Calculated properties

When the (110) surface of LiBa2RuO6 (Fm-3m) (11.3 Å film) is calculated with HSE06 (remark: doubtful), the EA is 5.69 eV.
When the (010) surface of Ti2WCu4Al (P21/m) (5.0 Å film) is calculated with r²SCAN, the theoretical band gap is 0.00 eV.
We ran r²SCAN+rVV10 on the (100) facet of SnS (#87) (5.5 Å thick film) and found that its E<sub>surf</sub> is 0.18 J/m2.
When HfZr3Co4Ni4In4 (P-43m) is calculated with LDA (remark: doubtful), the mixing enthalpy with respect to F-43m HfCoNiIn and F-43m ZrCoNiIn is 0.047 meV atom⁻¹.
When the (100) facet of LaPtGe<sub>3</sub> (#107) (9.0 Å thick film) is calculated with WC (remark: doubtful: it includes the strain energy of another functional's geometry), the E<sub>surf</sub> is 0.91 J/m2.
We ran PBEsol on a neutral missing mercury atom (next to 4 Te) in ordered HgS0.2Se0.2Te0.6 (Cm) (30-atom cell, from the pure elements) and found that its energy of formation is 1.30 eV.
We ran HISS on N substituting for O (next to 2 Mg) in MgAc2O4 (I4/mmm) (1 in 20) and found that its theoretical maximum gap around the Fermi energy is 3.325 eV, its theoretical gap between the highest occupied and lowest unoccupied levels is 3.325 eV, its total spin magnetic moment of the cell is 1 μB and its maximum atom-resolved spin moment is 0.693 μB.
When substitutional titanium on the niobium site (Ti<sub>Nb</sub>) in Nb<sub>2</sub>PdSi<sub>2</sub> (#127) (substituted fraction x = 1/12) is calculated with HSE06, the energy of substitution is -0.45 eV.
We ran HLE16 on the (001) surface of Ba2Ag2S2Se (C2/m) (11.9 Å film) and found that its IP is 5.49 eV.
We ran HSE06 on the (010) facet of CsLiCu<sub>2</sub>Br<sub>4</sub> (#23) (12.5 Å thick film) and found that its EA is 2.56 eV.
We ran HSE06 on the (11-20) surface of Mg2Zn3Se4Te (R3m) (6.2 Å film) and found that its theoretical band gap is 3.05 eV.
When Ga2In3BAsSb5 (Pmm2) is calculated with PET-OMAD-S (machine-learned potential), the volume is 28.3 Å3/atom.